Calculated properties

an N dangling bond (backed by three Ga) near the interface of Si3N4 on GaN(1-100), 0.8 Å into the GaN from interface 1
functional: DFT-HSE06
remark: one site in one model; the carrier is trapped on other atoms nearby; this method failed its lab check on Si and SiC
effective correlation energy U (negative for negative-U behavior), charge state 0: 0.63 eV

O_i point defect near the interface of a-ZrO2 on a-Al2O3, 2.7 Å deep in the a-ZrO2 layer measured from interface 1, with bonds to 1 Al and 1 O when charged +2, and to 3 Al when charged -2
functional: DFT-HSE06
remark: one site in one model; includes a wider rearrangement of the stack; the defect moves or rebonds away from this site; its depth differs with its charge; this method missed its lab check
effective correlation energy U (negative for negative-U behavior), charge state +1: 0.63 eV

N-on-O substitutional defect near the amorphous Al2O3/amorphous InGaZn4O7 heterointerface, mixed Al/Ga/Zn coordination (1/1/2), 0.3 Å inside a-Al2O3 from interface 1
functional: HISS
remark: one site in one model; includes a wider rearrangement of the stack; not converged with the cell's size; the same calculation in HSE06 missed its lab check
effective correlation energy U (negative for negative-U behavior), charge state +3: -0.82 eV
effective correlation energy U (negative for negative-U behavior), charge state +2: 0.71 eV
effective correlation energy U (negative for negative-U behavior), charge state +1: -0.30 eV
effective correlation energy U (negative for negative-U behavior), charge state 0: 0.22 eV

In-vacancy defect near the Al2O3–In0.5Ga0.5As(001) (cation-terminated) interface, 6.4 Å into the In0.5Ga0.5As from interface 2, the lower cation-terminated (001) face of In0.5Ga0.5As against Al2O3, at a site bonded to 4 As
functional: HISS
remark: one site in one model; the defect moves or rebonds away from this site; the same calculation in HSE06 missed its lab check
effective correlation energy U (negative for negative-U behavior), charge state +2: -0.85 eV
effective correlation energy U (negative for negative-U behavior), charge state +1: 0.99 eV
effective correlation energy U (negative for negative-U behavior), charge state 0: -0.55 eV
effective correlation energy U (negative for negative-U behavior), charge state -1: 0.01 eV

Si_C near the SiO2/4H-SiC heterointerface, model 3 with both polar faces, interface 2: SiO2 on the (000-1) C-polar face of 4H-SiC, site 3.0 Å into the 4H-SiC, 4 Si neighbours
functional: HISS
remark: one site in one model; the same calculation in HSE06 missed its lab check
effective correlation energy U (negative for negative-U behavior), charge state +1: 0.67 eV
effective correlation energy U (negative for negative-U behavior), charge state 0: 2.93 eV

interstitial O near the interface of amorphous HfO2 on amorphous InGa3Zn2O8, 0.0 Å into the amorphous HfO2 from interface 2, bonded to 2 O at charge +2, bonded to 2 Hf + 1 In + 1 Zn at charge -2
functional: DFT-HSE06
remark: one site in one model; includes a wider rearrangement of the stack; the defect moves or rebonds away from this site; not converged with the cell's size; this method missed its lab check
effective correlation energy U (negative for negative-U behavior), charge state -1: -0.50 eV

V_O near the a-La2O3/a-HfO2 interface, 3.2 Å from interface 2 in a-HfO2, coordinated by 3 Hf
functional: HISS
remark: one site in one model; the same calculation in HSE06 missed its lab check
effective correlation energy U (negative for negative-U behavior), charge state 0: 0.62 eV
effective correlation energy U (negative for negative-U behavior), charge state -1: 0.33 eV

Si vacancy near the interface of an Al2O3 layer on 4H-SiC(0001), C-coordinated site (CN = 4) in 4H-SiC, d = 4.0 Å from interface 2, (000-1) C face in contact with Al2O3
functional: DFT-HSE06
remark: one site in one model; the defect moves or rebonds away from this site; includes a wider rearrangement of the stack; involves a charge that breaks a bond of the interface's own; not converged with the cell's size; a broken-symmetry spin state; this method missed its lab check
effective correlation energy U (negative for negative-U behavior), charge state -1: -2.31 eV
effective correlation energy U (negative for negative-U behavior), charge state -2: 2.65 eV

an Al vacancy near the interface of SiO2 on the polar faces of Al0.25Ga0.75N, 3.1 Å into the Al0.25Ga0.75N from interface 1, the metal face, (0001), of Al0.25Ga0.75N against SiO2, at a site bonded to 4 N
functional: DFT-HSE06
remark: one site in one model; the defect moves or rebonds away from this site; not converged with the cell's size; a broken-symmetry spin state; this method missed its lab check
effective correlation energy U (negative for negative-U behavior), charge state +2: -0.64 eV

interstitial H near the interface of HfO2 on Ga-terminated GaAs(001), 2.5 Å into the GaAs from interface 2, the lower cation-terminated (001) face of GaAs against HfO2, bonded to 1 As at charge +1, bonded to 1 Ga at charge -1
functional: DFT-r2SCAN
remark: one site in one model; its depth differs with its charge; the same calculation in HSE06 missed its lab check
effective correlation energy U (negative for negative-U behavior), charge state 0: -0.33 eV

O_i point defect near the interface of a-HfO2 on a-In2O3, 1.7 Å into the amorphous HfO2 from interface 2, bonded to 2 In + 1 O at charge +2, bonded to 2 Hf + 1 In at charge -2
functional: DFT-HSE06
remark: one site in one model; the defect moves or rebonds away from this site; not converged with the cell's size; its depth differs with its charge; this method missed its lab check
effective correlation energy U (negative for negative-U behavior), charge state 0: 0.64 eV

P-on-In defect near the interface of Al2O3 on an In-terminated InP(001) substrate, 0.9 Å deep in InP, measured from interface 1 (upper cation-terminated (001) face of InP against Al2O3), 2 O + 2 P neighbours
functional: DFT-HSE06
remark: one site in one model; includes a wider rearrangement of the stack; not converged with the cell's size; this method missed its lab check
effective correlation energy U (negative for negative-U behavior), charge state -1: 0.17 eV

silicon vacancy (V_Si) in the vicinity of the Si(001)-HfSiO4 interface, in Si, 8.6 Å from interface 1 (upper Si(001) face in contact with HfSiO4), site coordinated by 4 Si
functional: TASK
remark: one site in one model; the defect moves or rebonds away from this site; not converged with the cell's size; the same calculation in HSE06 missed its lab check
effective correlation energy U (negative for negative-U behavior), charge state 0: 0.68 eV
effective correlation energy U (negative for negative-U behavior), charge state -1: 0.37 eV

self-trapped holes (a peroxide at charge +2) in amorphous InGaZnO4 of low density (5.53 g/cm³), on atoms within a few Å of an O site at the top of the valence band, originally bonded to Ga at 1.95 Å, Zn at 1.97 Å, Zn at 2.04 Å, Zn at 2.08 Å
functional: HSE06 (relaxed in HSE06)
remark: a learned potential made the glass; not checked against measurements, and a related check on crystals missed; one site in one model; includes a lasting rearrangement of the glass; a lower form of another sort isn't counted
effective electron correlation energy (U): -1.65 eV

(O2)_i in a-InZnO (In:Zn = 2:1), average over sites adjacent to voids
functional: DD-PBE0
remark: a learned potential made the glass; not checked against measurements, and a related check on crystals missed
effective electron correlation energy (U): 0.32 eV

In vacancy near the interface of In0.5Ga0.5As strained in-plane to the InP(001) lattice, 0.8 angstroms inside the InP from interface 1, at a site with 2 As and 2 P bonds
functional: DFT-HSE06
remark: one site in one model; a broken-symmetry spin state; this method missed its lab check
effective correlation energy U (negative for negative-U behavior), charge state -2: 0.40 eV

aluminum vacancy (V_Al) in the vicinity of the Al2O3/Al0.25Ga0.75N(0001) interface, Al0.25Ga0.75N side of interface 1, the Ga-face (0001) of Al0.25Ga0.75N facing Al2O3, 0.8 Å in, 3 N and 1 O neighbours
functional: DFT-HSE06
remark: one site in one model; this method missed its lab check
effective correlation energy U (negative for negative-U behavior), charge state -2: 0.52 eV

oxygen interstitial (O_i) in the vicinity of the monolayer MoS2/a-SiO2 interface, 0.2 Å into the monolayer MoS2 from interface 1, bonded to 1 S at charge 0, bonded to 1 S at charge -2
functional: HSE06+D3(BJ)
remark: one site in one model; includes a wider rearrangement of the stack; not converged with the cell's size; a charge may be bound only by the small cell; this method missed its lab check
effective correlation energy U (negative for negative-U behavior), charge state -1: 0.18 eV

N-on-O substitutional defect near the amorphous Al2O3/amorphous InGaZnO4 heterointerface, 2.6 Å from interface 2 in a-Al2O3, coordinated by 2 Al
functional: DFT-HSE06
remark: one site in one model; its depth differs with its charge; this method missed its lab check
effective correlation energy U (negative for negative-U behavior), charge state 0: 0.72 eV

interstitial Ga near the interface of amorphous Al2O3 on amorphous InGa3Zn2O8, 5.2 Å into the amorphous Al2O3 from interface 2, bonded to 4 O at charge +3, bonded to 1 O at charge +1
functional: DFT-HSE06
remark: one site in one model; this method missed its lab check
effective correlation energy U (negative for negative-U behavior), charge state +2: -0.53 eV

H_i point defect near the interface of a-Y2O3 on a-SiO2, 3.8 Å from interface 1 in a-Y2O3, bonded to 1 O for q = +2 and to 3 Y for q = -1
functional: HISS
remark: one site in one model; includes a wider rearrangement of the stack; the H stays a proton, with its electrons on the stack's own atoms; not converged with the cell's size; its depth differs with its charge; the same calculation in HSE06 missed its lab check
effective correlation energy U (negative for negative-U behavior), charge state 0: -1.89 eV

Si on Hf's site near the interface of monoclinic HfO2(001) on amorphous SiO2, 1.3 Å into the monoclinic HfO2 from interface 1, at a site bonded to 7 O
functional: DFT-HSE06
remark: one site in one model; involves a charge at which the stack's own anions bond to each other; this method missed its lab check
effective correlation energy U (negative for negative-U behavior), charge state +1: -0.47 eV

O_i point defect near the interface of a-Al2O3 on a-SiO2, 5.5 Å from interface 2 in a-Al2O3, bonded to 1 O for q = +2 and to 2 Al for q = -2
functional: HISS
remark: one site in one model; includes a wider rearrangement of the stack; the defect moves or rebonds away from this site; not converged with the cell's size; its depth differs with its charge; the same calculation in HSE06 missed its lab check
effective correlation energy U (negative for negative-U behavior), charge state 0: 1.23 eV
effective correlation energy U (negative for negative-U behavior), charge state -1: -0.97 eV

copper interstitial close to the SiO2/Si3N4 interface, 0.5 Å into the amorphous SiO2 from interface 2, bonded to 2 N + 2 O at charge +2, bonded to 1 N + 1 O + 2 Si at charge -1
functional: DFT-HSE06
remark: one site in one model; not converged with the cell's size; its depth differs with its charge; this method missed its lab check
effective correlation energy U (negative for negative-U behavior), charge state 0: -0.51 eV

interstitial O in amorphous In-Ga-O with an In/Ga atomic ratio of 1/1, where, in charge state 0, a peroxide bond joins an O lying 2.00 Å from Ga and 2.16 Å from In to an O lying 2.22, 2.34 and 2.53 Å from three In atoms
functional: DFT-r2SCAN
remark: a learned potential made the glass; not checked against measurements, and a related check on crystals missed; a single hole may be bound too weakly; one site in one model; includes a lasting rearrangement of the glass
effective electron correlation energy (U): -0.83 eV

H_i near the SiO2/GaN interface, both polar faces of GaN, in GaN, 4.8 Å from interface 2 on its N face (000-1) facing SiO2, relaxed with 1 N bond(s) at charge +1 and 3 Ga bond(s) at charge -1
functional: DFT-HSE06
remark: one site in one model; this method missed its lab check
effective correlation energy U (negative for negative-U behavior), charge state 0: -1.71 eV

an O vacancy near the interface of SiO2 on Si(001), 3.1 Å into the amorphous SiO2 from interface 2, at a site bonded to 2 Si
functional: DFT-HSE06
remark: one site in one model; its rebonding leaves an atom further out short of a bond; the defect moves or rebonds away from this site; this method missed its lab check
effective correlation energy U (negative for negative-U behavior), charge state -1: -0.53 eV

one N atom replacing one O atom in amorphous In-Ga oxide (In:Ga atomic ratio 1:5), mean across 6 sites, local environment of the replaced O: 1 × In + 2 × Ga
functional: DFT-HSE06
remark: a learned potential made the glass; not checked against measurements, and a related check on crystals missed; a single hole may be bound too weakly
effective electron correlation energy (U): 0.28 eV

near-interface O interstitial in Si2N2O/Si(001), depth 0.6 Å in Si (interface 2), bonded to 2 Si in charge state 0 and to 2 Si in charge state -2
functional: TASK
remark: one site in one model; its rebonding leaves an atom further out short of a bond; the defect moves or rebonds away from this site; the same calculation in HSE06 missed its lab check
effective correlation energy U (negative for negative-U behavior), charge state -1: -4.34 eV

N vacancy near the interface of Al0.5Ga0.5N strained in-plane to the GaN(0001) lattice, GaN side of interface 2, the N-face (000-1) of GaN facing Al0.5Ga0.5N, 0.9 Å in, 1 Al and 3 Ga neighbours
functional: DFT-HSE06
remark: one site in one model; this method missed its lab check
effective correlation energy U (negative for negative-U behavior), charge state +2: -0.20 eV
effective correlation energy U (negative for negative-U behavior), charge state +1: 2.75 eV
effective correlation energy U (negative for negative-U behavior), charge state 0: 0.16 eV

an As vacancy near the interface of HfO2 on In-terminated InAs(001), 8.1 Å into the InAs from interface 1, the upper cation-terminated (001) face of InAs against HfO2, at a site bonded to 4 In
functional: DFT-r2SCAN
remark: one site in one model; includes a wider rearrangement of the stack; not converged with the cell's size; the same calculation in HSE06 missed its lab check
effective correlation energy U (negative for negative-U behavior), charge state -2: -0.14 eV
effective correlation energy U (negative for negative-U behavior), charge state -3: 0.69 eV

interstitial O in amorphous In2O3, at a site where it rests at charge 0 as a peroxide ion, with O bonded to In at 2.20 Å, In at 2.49 Å, In at 2.58 Å, In at 2.65 Å, and O bonded to In at 2.21 Å, In at 2.27 Å, In at 2.31 Å
functional: HSE06 (relaxed in HSE06)
remark: a learned potential made the glass; not checked against measurements, and a related check on crystals missed; one site in one model; a lower form of another sort isn't counted
effective electron correlation energy (U): -1.19 eV